## gas-phase ion-pair formation e⁻ + AlMe3(C2H4) → AlMe3⁻ + C2H4⁺ + e⁻
PBE0-D3(BJ)//ωB97X-D3(BJ) results
remark: not checked against measurements
thermodynamic energy threshold E_thr at 0 K: 10.54 eV

## rhombohedral YOF, Zn interstitial defect (Zn_i)
r2SCAN results
Bader charge on Zn for defect charge state q = +2: 1.30 e
Bader charge on Zn for defect charge state q = 0: 0.22 e

## amorphous indium zinc oxide with an atomic In:Zn ratio of 1:3, O atom (bonded to 1 In and 4 Zn at 1.99 to 2.31 Å), undefected host, quenched structure no. 3
r2SCAN results
remark: such values missed their lab check; a learned potential made the glass
electric quadrupole coupling constant C_Q of the O-17 nucleus: -1.23 MHz
quadrupolar asymmetry parameter ηQ: 0.49

## wurtzite GaN (P63mc), Fe on Ga's site, charge -1, spin 2, about Cs symmetry, nucleus: Ga with 4 N at 1.90 to 1.96 Å, 3.18 Å from the atom with the most spin, mean of 2 alike
HSE06 results
remark: the isotropic part lacks core polarization
⁶⁹Ga principal hyperfine coupling constant (smallest in magnitude): 3.00 MHz
middle principal value of A(⁶⁹Ga) by magnitude: 3.79 MHz
largest-magnitude principal value of the ⁶⁹Ga hyperfine tensor: 4.86 MHz